DFT results

InGaZnO4 in the amorphous state, Zn atom (bonded to 3 O and 1 H; to 4 O without the defect; 1.71 Å from the defect) at an O vacancy holding one H (charge +1; as H on metal; the missing O was bonded to 1 Ga and 3 Zn; nearest metals Zn at 1.8 Å, Zn at 1.9 Å, Zn at 2.6 Å, Ga at 3.0 Å and In at 3.4 Å) | r²SCAN (remark: not checked against measurements; a learned potential made the glass; without the cell's charged background, about 0.2 eV higher per unit of positive charge; with the core hole its sign may differ) | Zn 1s XPS binding energy shift (initial-state approximation) referenced to the mean of all Zn sites in the defect-free film: 0.83 eV | initial-state chemical shift of the Zn 1s XPS binding energy from the same atom's defect-free value: 0.68 eV